With r²SCAN+rVV10, we obtain for a slab model of the orthorhombic Pca21 HfO2 (111) surface (free-standing, 10 cation layers) (polar axis c, bare) (remark: not checked against measurements) a layer-averaged bond length for cation layer 1 (layer 1 at the positive polar face) of 2.104 Å, a layer-averaged bond length for cation layer 2 (layer 1 at the positive polar face) of 2.122 Å, a layer-averaged bond length for cation layer 3 (layer 1 at the positive polar face) of 2.123 Å, a layer-averaged bond length for cation layer 4 (layer 1 at the positive polar face) of 2.123 Å, a layer-averaged bond length for cation layer 5 (layer 1 at the positive polar face) of 2.123 Å and a layer-averaged bond length for cation layer 6 (layer 1 at the positive polar face) of 2.123 Å.

With r²SCAN+rVV10, we obtain for a free-standing rutile (P42/mnm) SnO2(110) slab with 6 cation layers (2×1 cell, bare) (remark: not checked against measurements) an average bond distance in metal layer 1 counting inward from the surface (mean of top and bottom) of 2.051 Å, an average bond distance in metal layer 2 counting inward from the surface (mean of top and bottom) of 2.061 Å and an average bond distance in metal layer 3 counting inward from the surface (mean of top and bottom) of 2.060 Å.

With r²SCAN+rVV10, we obtain for an isolated slab of 5 cation layers cleaved from bulk Fm-3m fluorite CeO2 parallel to (111) (with 3 NH3 taken up on each face per 51 Å² cell) (remark: not checked against measurements) an average bond distance in metal layer 1 counting inward from the surface (mean of top and bottom) of 2.356 Å, an average bond distance in metal layer 2 counting inward from the surface (mean of top and bottom) of 2.349 Å and an average bond distance in metal layer 3 counting inward from the surface (mean of top and bottom) of 2.350 Å.

With r²SCAN+rVV10, we obtain for a (010)-oriented freestanding β-Ga2O3 (C2/m) film 10 cation layers thick (indexed on a 12.2 × 3.0 × 5.8 Å cell, with 2 H2O taken up on each face per 69 Å² cell) (remark: not checked against measurements; sensitive to the arrangement of H) an average bond distance in metal layer 1 counting from the face with the higher vacuum energy of 1.864 Å, an average bond distance in metal layer 2 counting from the face with the higher vacuum energy of 1.892 Å, an average bond distance in metal layer 3 counting from the face with the higher vacuum energy of 1.930 Å, an average bond distance in metal layer 4 counting from the face with the higher vacuum energy of 1.928 Å, an average bond distance in metal layer 5 counting from the face with the higher vacuum energy of 1.930 Å and an average bond distance in metal layer 6 counting from the face with the higher vacuum energy of 1.928 Å.